Simulation summary

Task: estimate the r²SCAN + spin-orbit coupling result for electrons in BaTe3O8 in C2/c.
Answer: (S²σ/τ)_max at room temperature 14 ×10¹⁰ W/(m K² s), (S²σ/τ)_max at T = 600 K 27 ×10¹⁰ W/(m K² s) and (S²σ/τ)_max at T = 900 K 36 ×10¹⁰ W/(m K² s)